| Crystal | Space group | Case | Functional | Remark | Result |
|---|---|---|---|---|---|
| MgSnS2 | P4mm | - | rev-vdW-DF2 | doubtful: the cell is unstable against strain in DFT | elastic modulus C11 11.53 GPa; elastic modulus C12 143.2 GPa; elastic modulus C13 4.74 GPa; elastic modulus C33 24.04 GPa; elastic modulus C44 0.94 GPa |
| TaNbO5 | Pm | +1% uniaxial strain along [001] | HSEsol | - | calculated energy band gap 3.3 eV |